crystal & space group & theory & remark & formation energy referenced to the Amm2 phases of Ti$_2$Br$_5$I and Hf$_2$Br$_5$I [meV atom⁻¹] \\
\hline
HfTiBr5I & Cm & r2SCAN+D3(BJ) & doubtful: the cell and its end members may not have kept one structure & -44.87 \\